Calculated properties

Formula	Symmetry	Theory	Result
LiH	Fm-3m, no. 225	r²SCAN	electron Frohlich coupling 1.17; electron polaron binding 166 meV; electron polaron mass 0.43 m_e; hole Frohlich coupling 1.75; hole polaron binding 250 meV; hole polaron mass 0.95 m_e
La2SiO4(CN2)	P-1	r²SCAN	electron Frohlich coupling 9.47; hole Frohlich coupling 5.11; hole polaron binding 287 meV; mean longitudinal polar phonon 53 meV
NaCl-type SrO	-	r²SCAN	electron Frohlich coupling 2.56; electron polaron binding 154 meV; electron polaron mass 0.91 m_e; hole Frohlich coupling 4.31; hole polaron binding 268 meV; hole polaron mass 4.9 m_e
BaBi2Mo4O16	C2/c, no. 15	r²SCAN	electron Frohlich coupling 8.47; hole Frohlich coupling 6.48; mean longitudinal polar phonon 41 meV
InS	P-6m2, no. 187	r²SCAN+rVV10 and r²SCAN	electron Frohlich coupling 0.363; electron polaron binding 14 meV; electron polaron mass 0.19 m_e; hole Frohlich coupling 0.713; hole polaron binding 27 meV; hole polaron mass 0.45 m_e
Bi2(SO4)(TeO3)2	C2/c, no. 15	r²SCAN	electron Frohlich coupling 4.87; electron polaron binding 223 meV; hole Frohlich coupling 5.53; mean longitudinal polar phonon 43 meV
LiTiO(PO4)	Pnma, no. 62	r²SCAN	electron Frohlich coupling 8.95; hole Frohlich coupling 4.10; hole polaron binding 395 meV; hole polaron mass 8.8 m_e; mean longitudinal polar phonon 91 meV
olivine-type Ca2GeS4	-	r²SCAN+rVV10 and r²SCAN	electron Frohlich coupling 2.20; electron polaron binding 90 meV; electron polaron mass 1.8 m_e; mean longitudinal polar phonon 40 meV